First-principles data

- La$_{7}$Ni$_{17}$ (C2): DFT-r2SCAN formation energy per atom -0.24 eV atom⁻¹
- Ag$_{15}$Pd$_{2}$Ir$_{15}$S$_{32}$ (P2/m): DFT-r2SCAN formation energy per atom -0.38 eV atom⁻¹